r2SCAN on r2SCAN+rVV10 geometries predicts that reacted SiHCl3 (split into Cl2HSi (on La and O) and Cl (on La)) on bare hexagonal La2O3(0001) (coverage 0.83 per nm²) (remark: other products may be lower) has a shift of the vacuum level by the adsorbate (relative to the adsorbate-free surface) of 0.60 eV. r2SCAN on r2SCAN+rVV10 geometries predicts that the adsorbed product of the step O-H* + O-Si(OEt)3* → (O)2Si(OEt)2* + EtOH (earlier: Si(OEt)4 binds at O-H and loses OEt as EtOH) on surface-hydroxylated (0001) α-Al2O3 (areal density of bridging OH = 15.3 nm⁻²) (coverage 0.73 per nm²) (remark: the product may have lower forms) has a shift of the vacuum level by the adsorbate (relative to the adsorbate-free surface) of 0.07 eV.